Ge$_{3}$Se$_{2}$O$_{4}$ in P1 by r2SCAN → ΔE$_{f}$ -1.2 eV per atom
RbNaZnS2 in C2/c by r²SCAN+SOC (remark: doubtful: it includes the strain energy of another functional's geometry) → ΔE$_{f}$ -1.2 eV per atom
PdPt$_{2}$NiGe$_{2}$ in P3m1 by HSE06 (remark: doubtful: it includes the strain energy of another functional's geometry) → ΔE$_{f}$ -0.5 eV per atom
PdAl3 in Pnma by r2SCAN → ΔE$_{f}$ -0.5 eV per atom
HfZrVSe$_{6}$ in R3 by rVV10 → ΔE$_{f}$ -1.0 eV per atom
Al$_{4}$SeS$_{3}$Te$_{2}$ in Cm by MS0 → ΔE$_{f}$ -1.0 eV per atom
Mo$_{3}$Zn$_{2}$N in P4$_{1}$32 by HSE06 (remark: doubtful: it includes the strain energy of another functional's geometry) → ΔE$_{f}$ -0.1 eV per atom
MgAuZn$_{2}$ in I4/mmm by r²SCAN+SOC → ΔE$_{f}$ -0.3 eV per atom
Mg$_{5}$Sc$_{3}$ in I4/mmm by PBEsol → ΔE$_{f}$ 0.0 eV per atom
Sc3Zr in P-6m2 by r2SCAN → ΔE$_{f}$ 0.0 eV per atom
Y$_{6}$Ga$_{6}$SeS$_{2}$ in C2/m by BEEF-vdW (remark: doubtful: it includes the strain energy of another functional's geometry) → ΔE$_{f}$ -1.2 eV per atom
In2SbAsS6Se2 in P1 by PBEsol → ΔE$_{f}$ -0.2 eV per atom
In$_{3}$Al$_{2}$AsSb$_{4}$ in C2 by LDA (remark: doubtful: it includes the strain energy of another functional's geometry) → ΔE$_{f}$ -0.2 eV per atom
V$_{2}$Ru$_{4}$GaSi in P4$_{2}$/mmc by MACE-MPA-0 (machine-learned potential) → ΔE$_{f}$ -0.5 eV per atom
Al$_{2}$Se$_{3}$ (dialuminum triselenide) in P3m1 by HSE06+D3(BJ) (remark: doubtful: it includes the strain energy of another functional's geometry) → ΔE$_{f}$ -1.0 eV per atom [measured: Al2Se3 (phase not stated): formation enthalpy -542.7 kJ/mol, or -1.125 eV/atom (298 K)]
NiCuZnAl in F$\bar{4}$3m by PET-OMat-S (machine-learned potential) → ΔE$_{f}$ -0.3 eV per atom
Cs$_{2}$PbSn$_{2}$Te$_{4}$ in C2/m by r2SCAN → ΔE$_{f}$ -0.7 eV per atom
YNi$_{3}$Si$_{2}$ in P6$_{3}$/mmc by PET-OMat-S (machine-learned potential) → ΔE$_{f}$ -0.7 eV per atom
U$_{2}$O$_{2}$Cl$_{5}$ in Cmmm by r2SCAN → ΔE$_{f}$ -2.5 eV per atom [measured: U2O2Cl5 (phase not stated): formation enthalpy -2197.4 kJ/mol (single crystal, 298 K)]
WRuB$_{4}$ in P$\bar{6}$m2 by HSE06 (remark: doubtful: it includes the strain energy of another functional's geometry) → ΔE$_{f}$ -0.3 eV per atom
PbHgZnS$_{3}$ in C2 by r2SCAN → ΔE$_{f}$ -0.5 eV per atom
BaTa2S6 in C2/m by LDA (remark: doubtful: it includes the strain energy of another functional's geometry) → ΔE$_{f}$ -1.2 eV per atom
Ta$_{2}$Pt$_{3}$S$_{2}$Se$_{8}$ in C2/m, atomically thin sheet, 1 layer by PET-MAD-S 1.6 (machine-learned potential) (remark: doubtful: it includes the strain energy of another functional's geometry) → ΔE$_{f}$ -0.6 eV per atom
SrAuZn in Pnma by r2SCAN → ΔE$_{f}$ -0.6 eV per atom